DFT results

crystal; case; theory; remark; d_min(Si–Cl) [Å]; max. Si-Cl bond distance [Å]; minimum Si–Pt bond distance to the substrate [Å]; distance from Si to the farthest surface Pt atom bonded to it [Å]; vertical offset Δz from the highest non-H atom of the pre-adsorption surface [Å]
bare Pt(111); "Si atom (in Cl2Si; bonded to 2 Cl, and to 3 Pt of the surface) of reacted Si2Cl6 (split into Cl3Si (on Pt), Cl2Si (on Pt) and Cl (on Pt)), coverage 0.94 per nm²"; r²SCAN+rVV10; other products may be lower; 2.04; 2.08; 2.28; 2.86; 1.9